{"formula": "OH-terminated amorphous HfO2 (6.7 OH nm⁻²)", "case": "reaction O-H* + Hf(NMe2)4 → O-Hf(NMe2)3* + HNMe2 (Hf(NMe2)4 = tetrakis(dimethylamido)hafnium) at a full inhibitor layer of benzenethiol (bound by PhSH + OH* → C6H5S* + H2O; 4.2 per nm²), at a gas pressure of 10 Pa, in a 1.19 nm² simulation cell", "xc": "transition-state theory on rev-vdW-DF2//r2SCAN+rVV10", "remark": "not checked against measurements; from a constrained structure, not a true saddle; one patch of a glass that a learned potential made; with estimated vibrations", "log10 of the forward rate constant from the adsorbed state (s⁻¹) at 250 °C": -20.5}
{"formula": "tetragonal (P42/nmc) HfO2 with Al on 12.5% of the cation sites and F on 6.25% of the anion sites", "case": "stress-free, one quasi-random Hf28Al4O60F4 cell", "xc": "DFT (LDA)", "remark": "the same calculation in r2SCAN+rVV10 missed its lab check; the tetragonal cell is distorted, and is tetragonal only on average; the cell is held, and may deform if free; functionals disagree widely", "average low-frequency dielectric constant at constant strain": 30.6, "lowest principal low-frequency permittivity at constant strain, electronic plus ionic": 18.6, "intermediate principal static dielectric constant (strain-clamped)": 35.9, "largest eigenvalue of the static dielectric tensor at fixed strain": 37.4}
{"formula": "OH-terminated amorphous SiO2 (4.1 OH nm⁻²)", "case": "MoO2Cl2 adsorbed on a full inhibitor layer of acetylacetone (enol) (bound by Hacac → C5H7O2* + H*; 0.7 per nm²), supercell area of 1.45 nm²", "xc": "transition-state theory on ωB97M-V//r2SCAN+rVV10", "remark": "not checked against measurements; one patch of a glass that a learned potential made; the slab has a lower form; with estimated vibrations", "activation energy for molecular desorption from the Arrhenius equation at 400 °C [eV]": 0.79, "base-10 logarithm of the rate constant for desorption of the intact molecule in s⁻¹ at 250 °C": 8.8, "base-10 logarithm of the rate constant for desorption of the intact molecule in s⁻¹ at 400 °C": 10.5, "base-10 logarithm of the rate constant for desorption of the intact molecule in s⁻¹ at 550 °C": 11.6}
{"formula": "surface reaction Ta(HN(CH3)2)(NH)(ads) → Ta(NH)(ads) + HN(CH3)2(ads) on N-terminated ε-TaN(10-11)", "xc": "harmonic transition-state theory on r2SCAN+rVV10//rev-vdW-DF2", "remark": "the same calculation in rev-vdW-DF2 missed its lab check on barriers; the barrier may be too low, as DFT didn't follow the whole path; the barrier may be far too high, as the path may not begin at the reactant's lowest pose", "log₁₀ of the forward rate constant kf (s⁻¹) at 200 °C": 1.0, "log₁₀ of the forward rate constant kf (s⁻¹) at 300 °C": 3.1, "log₁₀ of the forward rate constant kf (s⁻¹) at 400 °C": 4.6, "lg(k_rev/s⁻¹) at 300 °C, site-normalised, unit coverages": 1.6}
{"formula": "the Σ59 (7-13)[11-2] symmetric tilt grain boundary in diamond-cubic Si", "xc": "DFT-r2SCAN", "remark": "from thin grains and few k-points, so it can be tenths of an eV off", "E_HOMO − E_VBM,bulk [eV]": -0.01, "lowest empty level relative to the bulk CBM [eV]": 0.19}
{"formula": "gas-phase reaction AlH2(CH3CH(CH3)O) → AlH2 + CH3CH(CH3)O", "xc": "optB88-vdW//PBE0-D3(BJ)", "remark": "not checked against measurements", "enthalpy change for the reaction at 298 K [kJ/mol]": 465.2}
{"formula": "gas-phase reaction CH3CH2OH + Si(CH3)(OSiH3)3 → CH4 + Si(OSiH3)3(OCH2CH3)", "case": "second reactant: a molecular model of a methyl; surface modeled: a low-k organosilicate", "xc": "PBE0-D3(BJ)//ωB97X-D3(BJ)", "remark": "not checked against measurements", "molar reaction enthalpy ΔrH at T = 298 K [kJ/mol]": -105.6}
{"formula": "gas-phase dissociation Y(tBu)Cl2⁻ → YCl2 + tBu⁻", "xc": "ωB97M-V//ωB97X-D3(BJ)", "remark": "not checked against measurements", "fragmentation energy at 0 K [eV]": 3.70}
{"formula": "CH4 adspecies on the Al termination of CuAl2(001) (theta phase)", "xc": "RPBE//rev-vdW-DF2", "remark": "the same calculation in rev-vdW-DF2 missed its lab check", "adsorption energy E_ads (negative = bound) [eV]": 0.05}
{"formula": "4H-SiC", "sg": "P63mc", "case": "interstitial N next to interstitial N, 4H polytype, charge -2, Cs symmetry, local vibrational mode: the 3rd highest of 6 found about its light atoms, shared by the defect's N and N", "xc": "DFT-r2SCAN", "remark": "further local modes may be missing", "Δω_harm (¹⁴N → ¹⁵N at both defect N sites) [cm⁻¹]": -19.2, "harmonic wavenumber shift on replacing ¹²C with ¹³C at a neighboring site 1.44 Å from the defect N atom [cm⁻¹]": -13.0}
{"formula": "CH2N(a) → HCN(a) + H(a) on the Si-terminated (10-12) face of NbSi2", "xc": "rev-vdW-DF2", "remark": "this method missed its lab check; the surface itself rearranges", "activation barrier relative to the adsorbed reactant [eV]": 1.30}
{"formula": "gaseous BCl(NH2)", "case": "name: amidochloroboron", "xc": "ωB97M-V//ωB97X-D3(BJ)", "B 2p character of the vertically ionized orbital [%]": 39, "B 2s character of the vertically ionized orbital [%]": 28, "Cl 3p character of the vertically ionized orbital [%]": 16, "H 1s character of the vertically ionized orbital [%]": 6, "contribution from outside the free atoms' occupied shells to the orbital emptied by vertical ionisation [%]": 9, "r_rms (ionized orbital, vertical ionization) [angstrom]": 1.5}